DFT results

## wz-GaN with a cation-site Sb concentration of 16.7%, zero stress, one Ga40Sb8N48 special quasirandom structure (SQS)
r²SCAN+rVV10 results
calculated density: 6.354 g/cm^3

## titanium trialuminide (space group I4/mmm, no. 139), Ti-on-Al antisite defect, Al 2b site, D0_22 structure
PBEsol + dilute-defect thermodynamics results
remark: not checked against measurements
low-temperature effective formation energy at exact stoichiometry: 1.25 eV

## the gas-phase reaction P(NHtBu)3 → P(NHtBu)2 + NHtBu
a collision-limit estimate on CCSD(T)//PBE0-D3(BJ) results
remark: not checked against measurements
upper limit of log10 k∞ (k∞ in s⁻¹) at 200 °C: -12.9
upper limit of log10 k∞ (k∞ in s⁻¹) at 300 °C: -6.8
upper limit of log10 k∞ (k∞ in s⁻¹) at 400 °C: -2.5

## RuCl2(CO)2* → RuCl2(CO)* + CO* on Ru(0001)
r²SCAN+rVV10//rev-vdW-DF2 results
remark: the same calculation in rev-vdW-DF2 missed its lab check
activation energy from the adsorbed reactant: 0.54 eV

## the reaction CH3C(C)CH2* → CH3C(C)CH* + H* on Al/Co-terminated CoAl(110)
harmonic transition-state theory on rev-vdW-DF2 results
remark: this method missed its lab check on barriers
base-10 logarithm of the forward reaction rate constant in s⁻¹ at 200 °C: 5.7
base-10 logarithm of the forward reaction rate constant in s⁻¹ at 300 °C: 7.0
base-10 logarithm of the forward reaction rate constant in s⁻¹ at 400 °C: 7.9
log10 of the backward rate constant in site⁻¹ s⁻¹ at 300 °C and unit coverages: 5.2

## Zr-substituted polar orthorhombic HfO2 (25% of cation sites) with plane-by-plane dopant filling of adjacent cation planes normal to the Pca2_1 c axis, no external stress, supercell composition Hf24Zr8O64
GGA-PBEsol results
remark: not checked against measurements
arithmetic mean of the Voigt and Reuss bulk moduli: 218 GPa
Hill-averaged shear modulus: 111 GPa

## methylated a-SiO2 representing SiOCH, with surface densities of 2.8 nm⁻² for Si-CH3 and 1.4 nm⁻² for OH, B2H6 adsorbed, 1.45 nm² supercell, gas pressure 10 Pa
transition-state theory on optB88-vdW//r²SCAN+rVV10 results
remark: not checked against measurements; one patch of a glass that a learned potential made; the slab may have a lower form
log10 of the equilibrium fractional coverage by the intact molecule at 250 °C, ignoring reactions: -5.9

## hydroxylated monoclinic ZrO2(-111), with 4.5 bridging OH per nm², H2 adsorbed on a full inhibitor layer of 3-hexyne (bound by hexyne + H* → C6H11*; 3.0 per nm²), 1.33 nm² cell, gas at 10 Pa
transition-state theory on ωB97M-V//r²SCAN+rVV10 results
remark: r2SCAN+rVV10 missed its lab check on layers' densities and losses
log10 of the equilibrium fractional coverage by the intact molecule at 250 °C, ignoring reactions: -9.4

## InGaZnO4 (amorphous), O atom (neighbours Ga at 1.86 Å (which has 4 O), Zn at 1.97 Å (3 O), In at 2.06 Å (5 O); 2.23 Å from the defect) at an O vacancy (charge 0; the missing O was bonded to 2 Ga and 1 Zn; nearest metals In at 2.1 Å, Zn at 2.1 Å, Ga at 2.2 Å, Ga at 2.9 Å and In at 3.2 Å)
LAK with a full core hole on r²SCAN geometries results
remark: such values missed their lab check; a learned potential made the glass
O K-edge absorption onset shift relative to the same atom without the defect: 0.12 eV
centre-of-gravity shift of the O K-edge absorption spectrum with respect to the same atom in the defect-free cell: -0.29 eV

## added oxygen atom in amorphous TiSi, not ZPE-corrected, mean across cells
r²SCAN results
remark: not checked against measurements; a site's energy may be too low, if the glass itself settled; a most stable site has a host atom moved to another place, and a lower one may have been missed; for H in metallic glasses such barriers are mostly above the measured ones; a learned potential made the glass
activation energy for diffusion: 2.04 eV

## β-ZrF4(100) surface, reaction Zr* + F* + HBr(g) → ZrBr* + HF(g) at a top Zr atom (originally bonded to 6 F), lateral cell area of 1.54 nm²
rev-vdW-DF2//r²SCAN+rVV10 results
remark: not checked against measurements
ΔE_uptake of the ligand: 0.28 eV

## a-WO3 with 4.1 OH/nm² (W native oxide model), reaction O-H* + MoO2Cl2 → O-MoO2Cl* + HCl at a full inhibitor layer of ethanol (bound by EtOH + OH* → C2H5O* + H2O; 3.4 per nm²), less one molecule per cell,, 1.46 nm² supercell, gas pressure 10 Pa
transition-state theory on optB88-vdW//r²SCAN+rVV10 results
remark: not checked against measurements; one patch of a glass that a learned potential made; with estimated vibrations
log10(k_des/s⁻¹) of the gaseous product at 400 °C: 12.7

## clean (0001) surface of ruthenium versus AlN(0001) with 3/4 ML of NH2 and 1/4 ML of NH3 bound atop the surface Al atoms, initial uptake of (benzene)(1,3-cyclohexadiene)ruthenium with no inhibitor, 10 Pa precursor partial pressure
transition-state theory on r²SCAN+rVV10 (no better than guessing on published processes) results
remark: this method missed its lab check on sticking probabilities; first steps on ideal surfaces, not a film's selectivity; the limits are for a further step that takes 1 s or no time; this approach missed its lab check on selectivity; uptake on AlN may be too low; uptake on Ru(0001) may be too high
lower estimate of log10 of the relative uptake rate, Ru(0001) vs. AlN, at T = 150 °C: 26.3
upper bound on log10 of the uptake-rate ratio, Ru(0001) to AlN, at 150 °C: 27.7

## polar orthorhombic (Pca21) HfO2 with Al on 12.5% of the cation sites and Ta on 12.5% of the cation sites, zero stress, one Hf24Al4Ta4O64 special quasirandom structure (SQS)
LDA results
remark: not checked against measurements
lattice parameter a: 5.180 Å
b: 4.904 Å
lattice constant c: 4.953 Å

## aluminum nitride, W substitutional on Al, defect charge +1, spin moment 2 μB, concentration 1·10²⁰ cm⁻³, RTA solution at T = 300 K, neglecting scattering by free electrons and holes
PBEsol (partly with r²SCAN force constants) + T-matrix and Boltzmann transport results
remark: the same calculation in r2SCAN missed its lab check on dopants that give free carriers; the defect's scattering is probably a little low; leaves out scattering by the defect's spin or reorientation
phonon frequency at 50% thermal conductivity accumulation: 6.9 THz
phonon mean free path Λ corresponding to a normalized cumulative thermal conductivity of 50%: 41 nm

## β-silicon nitride (space group P63/m, no. 176), Ge substitutional on Si neighboring a C substitutional on Si, charge -2, atom: N with 1 C at 1.48 Å, 1 Si at 1.72 Å and 1 Ge at 1.86 Å, 1.5 Å from the defect
HSE06 ΔSCF on r²SCAN geometries results
remark: such values missed their lab check
N 1s XPS chemical shift vs. the equivalent site in the defect-free crystal: -0.80 eV
N 1s core-level shift with respect to the site-averaged pristine bulk value: -0.70 eV

## bare Mo(110) slab, Cl atom (in Cl2Mo; bonded to Mo, and to 2 Mo of the surface) of the adsorbed product of the step MoCl3* → MoCl2* + Cl* (earlier: MoCl5 dissociates at its bond to Cl, then the fragment gives Cl to the face), at a coverage of 0.89/nm²
RPBE ΔSCF on r²SCAN+rVV10 geometries results
remark: not checked against measurements; the product may have lower forms
Cl 2p3/2 XPS chemical shift referenced to Cl bonded to H in the free HCl molecule after addition of the adsorbate-free surface's work function: -3.42 eV

## rutile tin dioxide, Fe substitutional on Sn, charge +1, spin 3/2, about D2h symmetry, nucleus: Sn with 6 O at 2.06 to 2.09 Å, 5.86 Å from the atom with the most spin, mean of 4 alike
r²SCAN on HSE06 geometries results
remark: the ground state is unsure; the isotropic part lacks core polarization
isotropic component of the tin-119 hyperfine tensor: -2.05 MHz
¹¹⁹Sn dipolar hyperfine coupling T (A∥ = a_iso + 2T): -0.43 MHz

## Ga2O3 (amorphous), H atom (of a hydroxyl; nearest O at 0.975 and 1.74 Å; its O has Ga at 1.87 Å (which has 4 O), Ga at 1.89 Å (4 O)) at an O vacancy holding two H (charge +2; as one H on metal and a hydroxyl; the missing O was bonded to 3 Ga; nearest metals Ga at 1.8 Å, Ga at 1.9 Å, Ga at 2.4 Å, Ga at 3.1 Å and Ga at 3.5 Å)
HSE06 on r²SCAN geometries results
remark: such values missed their lab check, which had only other elements; a learned potential made the glass
²H quadrupolar coupling constant (C_Q): 0.249 MHz
quadrupolar asymmetry parameter ηQ: 0.09

## amorphous 3:1:2 indium-gallium-zinc oxide, O atom (bonded to 2 In and 2 Zn; 3.52 Å from the defect) at an O vacancy holding one H (charge -1; as H on metal; the missing O was bonded to 3 In; nearest metals In at 1.5 Å, In at 2.2 Å, Ga at 2.5 Å, In at 2.7 Å and In at 3.5 Å)
r²SCAN results
remark: not checked against measurements; a learned potential made the glass; it may ionize in a larger cell; metals trap two of the electrons, and in HSE06 such forms are almost never as stable as charge +1; includes a lasting rearrangement of the glass; without the cell's charged background, about 0.2 eV higher per unit of positive charge; with the core hole its sign may differ
initial-state O 1s core-level binding energy shift relative to the O average in the defect-free film: -0.06 eV
initial-state contribution to the O 1s binding energy shift, referenced to the same atom with no defect present: -0.03 eV

## gas-phase reaction Hdmpd → dmpd + H, Hdmpd: 2,4-dimethyl-1,3-pentadiene, dmpd: 2,4-dimethylpentadienyl
a collision-limit estimate on ωB97M(2)//PBE0-D3(BJ) with Lindemann falloff results
remark: not checked against measurements
upper bound on the rate constant as log10(k/s⁻¹), 300 °C, 100 Pa N2: -16.3

## amorphous indium zinc oxide with an atomic In:Zn ratio of 1:3, O atom (of a hydroxyl; neighbours Zn at 1.97 Å (which has 5 O), In at 2.10 Å (6 O); H at 1.011 Å; 1.01 Å from the defect) at interstitial H (charge +1; as a hydroxyl; nearest metals Zn at 2.3 Å, In at 2.5 Å, Zn at 2.7 Å, Zn at 2.7 Å and Zn at 2.8 Å)
LAK on r²SCAN geometries results
remark: such values missed their lab check; a learned potential made the glass; includes a lasting rearrangement of the glass
¹⁷O quadrupole coupling C_Q (eQV_zz/h): -4.09 MHz
quadrupolar asymmetry parameter ηQ: 0.53

## CHCHCC adsorbed on CoSi2(110) exposing both Co and Si atoms
rev-vdW-DF2 results
nearest surface Si distance from adsorbate C: 1.87 Å
nearest surface Co distance from adsorbate C: 1.91 Å
longest carbon-carbon bond length in the adsorbate: 1.47 Å
maximum C–H bond distance in the adsorbate: 1.10 Å

## added Mg atom in hydrogenated amorphous silicon carbide with 42% H (SiC:H), total charge 0, sample mean over the set of cells
HSE06 on r²SCAN geometries results
remark: not checked against measurements; the glass is a bond-switching model
migration barrier over 10 Å from the lowest-energy site: 2.49 eV

## interstitial H in the GeO2/Ge(001) interface region, 0.8 Å into the amorphous GeO2 from interface 1, bonded to 1 O at charge +1, bonded to 1 O at charge -1, Fermi level at the VBM of Ge, against H2 molecules
r²SCAN results
remark: one site in one model; includes a wider rearrangement of the stack; the H stays a proton, with its electrons on the stack's own atoms; not checked against measurements
ΔEf, charge state -1: 0.89 eV

## 2D MoS2 (one monolayer thick) after uptake of 8.6 Cl atoms per nm², reaction Cl(g) → Cl(surface), lateral cell area of 1.40 nm²
HSE06//r²SCAN+rVV10 results
remark: not checked against measurements; a rebuilt layer, which a real surface needn't reach
cumulative average reaction energy up to this coverage, starting from zero: -0.94 eV

## polar orthorhombic hafnia (space group Pca21, no. 29), Ti substitutional on Hf, net magnetization 1 μB (q = -1), 2 μB (q = -2)
DD-r²SCAN results
generalized coordinate change ΔQ, charge states -1/-2: 1.47 amu^½ Å
peak atomic displacement for the -1/-2 charge-state pair: 0.12 Å

## an O vacancy with added N near the interface of amorphous Al2O3 on amorphous InGaZnO4, 1.5 Å into the amorphous InGaZnO4 from interface 1
HSE results
remark: one site in one model; the glass itself may hold the carrier; the passivant doesn't stay bonded at the defect; the defect moves or rebonds away from this site; its depth differs with its charge; this method missed its lab check
E(+4/+2) − EV, with EV of amorphous InGaZnO4: 1.65 eV

## the gas-phase dissociation Hf(OMe)4(AsH3)⁻ (rearranged) → Hf(OMe)4⁻ + AsH3
ωB97M-V//ωB97X-D3(BJ) results
remark: not checked against measurements
energy of dissociation at 0 K: 0.91 eV

## polar orthorhombic HfO2 (space group 29) with a cation-site Sn fraction of 6.25%, fully relaxed, one Hf30Sn2O64 special quasirandom structure (SQS), single-domain, x_1 along the long axis and x_3 along P, with P referenced to fluorite
GGA-PBEsol results
remark: not checked against measurements
stiffness matrix element C11: 364 GPa
stiffness matrix element C22: 393 GPa
stiffness matrix element C33: 383 GPa
stiffness matrix element C23: 127 GPa
stiffness matrix element C13: 105 GPa
stiffness matrix element C12: 143 GPa

## gas-phase ion-pair formation e⁻ + Ge(OH)(OiPr) → Ge(OiPr)⁺ + OH⁻ + e⁻
CCSD(T)//ωB97X-D3(BJ) results
remark: not checked against measurements
thermochemical reaction threshold ΔE(0 K): 9.07 eV

## bare α-Al2O3(0001), surface Al atom (bonded to 3 O, and to F of the adsorbate; 0.7 Å above the adsorbate-free surface's top heavy atom) beside reacted NF3 (split into NO (with O from the slab, with no bond to the surface) and 3 × F (on Al)), coverage 0.73 per nm²
HSE06 ΔSCF on r²SCAN+rVV10 geometries results
remark: its lab check passed, but had no case like this; its calibration, in a metal, may not carry over; other products may be lower
EB(Al 2p3/2) (adsorbate-free surface E_vac = 0, calibrated to one experimental line): 78.93 eV